We ran r²SCAN+SOC on a neutral Ag vacancy (site 3 of 3) in Ag5Cu (space group P4/mmm) (24-atom cell) and found that its DOS within ~0.4 eV of E_F is 0.267 states/eV per atom.

We ran DFT (r2SCAN) on Fe3Ni4Pt (space group Cmmm) and found that its DOS within ~0.4 eV of E_F is 0.552 states/eV per atom, its spin polarisation in the vicinity of the Fermi level is -49.64 %, its Hill shear modulus is 95.10 GPa, its E_VRH is 248.0 GPa, its largest local spin magnetic moment μ_spin is 3.150 Bohr magnetons and its Voigt-Reuss-Hill Poisson ratio ν_VRH is 0.304.

We ran DFT (r2SCAN) on ClPd8Te7 (space group Cm) (closely spaced impurity pair) and found that its DOS within ~0.4 eV of E_F is 0.504 states/eV per atom.

When Al3B4N6As (space group R3m) is calculated with rev-vdW-DF2, the DOS within ~0.4 eV of E_F is 0.057 states/eV per atom.

We ran DFT (r2SCAN) on a neutral Zn-on-Au antisite in Au2IrZn5 (space group C2/m) (32-atom supercell) and found that its DOS within ~0.4 eV of E_F is 0.272 states/eV per atom.

We ran HSEsol on 1T-NbSe2 and found that its DOS within ~0.4 eV of E_F is 0.455 states/eV per atom.

When neutral C at an interstitial site in BiIn3Mg12 (space group P4/mmm) (32-atom supercell) is calculated with HSE12s (remark: doubtful), the DOS within ~0.4 eV of E_F is 0.345 states/eV per atom.

When In3Sn4 (space group I4/mmm) is calculated with MS0, the DOS within ~0.4 eV of E_F is 0.481 states/eV per atom.